HSE gives Ca6AuAg intermetallic (I4/mmm) a N(E) within ~0.2 eV of EF of 0.779 states/eV per atom.